{"compound": "orthorhombic CrIr3Ru2", "space_group": "Amm2, #38", "method": "vdW-DF-cx", "density of states within about 0.2 eV of the Fermi level [states/eV per atom]": 0.769}
{"compound": "Nb3Au", "space_group": "Pm-3n", "system": "-3.6% biaxial strain in the (001) plane, other dimensions held", "method": "BEEF-vdW", "density of states within about 0.2 eV of the Fermi level [states/eV per atom]": 1.367, "energy relative to the unstrained cell [meV/atom]": 71.99, "mean in-plane stress, positive in tension [GPa]": -19.03}
{"compound": "orthorhombic MoB", "system": "(100) plane strained biaxially by +1%", "method": "HSE06 hybrid DFT", "density of states within about 0.2 eV of the Fermi level [states/eV per atom]": 0.347, "mean Fermi velocity [10⁵ m/s]": 7.258, "energy relative to the unstrained cell [meV/atom]": 4.228, "mean in-plane stress, positive in tension [GPa]": 6.652}
{"compound": "cubic MgTiNi4", "space_group": "F-43m, #216", "system": "in the MgZrNi4 lattice", "method": "revTPSS", "density of states within about 0.2 eV of the Fermi level [states/eV per atom]": 0.773}
{"compound": "rhombohedral Ta3WB3", "space_group": "R3m, #160", "method": "TASK", "density of states within about 0.2 eV of the Fermi level [states/eV per atom]": 0.354}
{"compound": "tetragonal Fe2PtNi3", "space_group": "P4/mmm, #123", "system": "-2.4% biaxial strain in (001), no Poisson relaxation", "method": "r2SCAN meta-GGA", "density of states within about 0.2 eV of the Fermi level [states/eV per atom]": 0.844, "spin polarisation near the Fermi level [%]": -59.59, "largest spin moment on one atom [μB]": 2.868}
{"compound": "Sr2Cu2SnGe3", "space_group": "Amm2", "method": "r2SCAN meta-GGA", "density of states within about 0.2 eV of the Fermi level [states/eV per atom]": 0.328}
{"compound": "hexagonal Au2Al", "space_group": "P63/mmc, #194", "method": "DFT (PBEsol)", "density of states within about 0.2 eV of the Fermi level [states/eV per atom]": 0.227}
{"compound": "orthorhombic TaMoIr2Co4", "space_group": "Cmmm, #65", "system": "+1.5% [001] uniaxial strain", "method": "DFT (PBEsol)", "density of states within about 0.2 eV of the Fermi level [states/eV per atom]": 0.793, "spin polarisation near the Fermi level [%]": 9.92, "largest spin moment on one atom [μB]": 0.272, "energy relative to the unstrained cell [meV/atom]": 2.669, "uniaxial stress, positive in tension [GPa]": 4.678}
{"compound": "tetragonal YbNi2As2", "space_group": "I4/mmm, #139", "system": "(100) plane strained biaxially by +2%", "method": "r2SCAN meta-GGA", "remark": "doubtful: the average over energy may be far from the value at the Fermi level itself, and can even change the other way", "density of states within about 0.2 eV of the Fermi level [states/eV per atom]": 0.877}
{"compound": "orthorhombic CrPt2", "space_group": "Immm, #71", "system": "in the NbPt2 lattice", "method": "DFT (PBEsol)", "density of states within about 0.2 eV of the Fermi level [states/eV per atom]": 1.369, "mean Fermi velocity [10⁵ m/s]": 3.040, "spin polarisation near the Fermi level [%]": 49.81, "largest spin moment on one atom [μB]": 2.185}
{"compound": "cubic Ge7C", "space_group": "P-43m, #215", "system": "(111) plane strained biaxially by +0.8%", "method": "TPSS", "density of states within about 0.2 eV of the Fermi level [states/eV per atom]": 0.086}
{"compound": "orthorhombic CuAg5", "space_group": "Cmmm, #65", "system": "+3% biaxial strain in (001), no Poisson relaxation", "method": "DFT-LDA", "remark": "doubtful: the k-mesh, or the interpolation on it, may be too coarse", "density of states within about 0.2 eV of the Fermi level [states/eV per atom]": 0.293}
{"compound": "gamma′-Pt3Al", "system": "+1.6% biaxial strain in (110), no Poisson relaxation", "method": "vdW-DF3-opt2", "density of states within about 0.2 eV of the Fermi level [states/eV per atom]": 0.722, "mean Fermi velocity [10⁵ m/s]": 3.781, "energy relative to the unstrained cell [meV/atom]": 11.71, "mean in-plane stress, positive in tension [GPa]": 7.822}
{"compound": "VCr2InB4", "space_group": "Pmmm", "method": "DFT (PBEsol)", "density of states within about 0.2 eV of the Fermi level [states/eV per atom]": 0.516, "shear modulus (Hill average) [GPa]": 118.0, "Young's modulus (Hill average) [GPa]": 300.2, "Poisson's ratio (Hill average)": 0.272, "longitudinal speed of sound in a polycrystal [km/s]": 7.413, "transverse speed of sound in a polycrystal [km/s]": 4.146}
{"compound": "orthorhombic ScHfPt4Si2", "space_group": "Amm2, #38", "method": "HSE06 hybrid DFT", "density of states within about 0.2 eV of the Fermi level [states/eV per atom]": 0.227}
{"compound": "trigonal Ni2Ag2In5Bi", "space_group": "P3m1, #156", "system": "(0001) plane strained biaxially by -3%", "method": "DFT (PBEsol)", "remark": "doubtful", "density of states within about 0.2 eV of the Fermi level [states/eV per atom]": 0.465, "energy relative to the unstrained cell [meV/atom]": 12.85}
{"compound": "cubic IrCo", "space_group": "Pm-3m, #221", "method": "HSE06 hybrid DFT", "remark": "not the ground state", "density of states within about 0.2 eV of the Fermi level [states/eV per atom]": 0.302, "spin polarisation near the Fermi level [%]": -64.14, "shear modulus (Hill average) [GPa]": 118.1, "Young's modulus (Hill average) [GPa]": 307.2, "elastic constant C11 [GPa]": 339.1, "elastic constant C12 [GPa]": 215.2}
{"compound": "VRu7", "space_group": "P-6m2", "method": "HSE06 hybrid DFT", "density of states within about 0.2 eV of the Fermi level [states/eV per atom]": 0.687}
{"compound": "monoclinic Mn4CuAgGa2", "space_group": "Pm, #6", "method": "DFT (PBEsol)", "density of states within about 0.2 eV of the Fermi level [states/eV per atom]": 0.587}
{"compound": "TbMn4Au", "space_group": "F-43m", "method": "DFT (PBEsol)", "remark": "not the ground state", "density of states within about 0.2 eV of the Fermi level [states/eV per atom]": 2.554, "spin polarisation near the Fermi level [%]": -23.26, "largest spin moment on one atom [μB]": 5.956}
{"compound": "Mo3Rh", "space_group": "Pm-3n", "method": "GW (G₀W₀@PBEsol)", "density of states within about 0.2 eV of the Fermi level [states/eV per atom]": 1.127}
{"compound": "tetragonal IrSn2", "space_group": "I4/mcm, #140", "method": "BEEF-vdW", "density of states within about 0.2 eV of the Fermi level [states/eV per atom]": 0.361}
{"compound": "GdCuAl4Ge2", "space_group": "R-3m", "system": "on the lattice of GdAuAl4Ge2", "method": "HSE06 hybrid DFT", "density of states within about 0.2 eV of the Fermi level [states/eV per atom]": 0.149, "spin polarisation near the Fermi level [%]": 6.46, "largest spin moment on one atom [μB]": 7.120}